r2SCAN predicts that B at the Al position in AlN (neutral) has a B displacement from the ideal lattice site of 0.04 Å.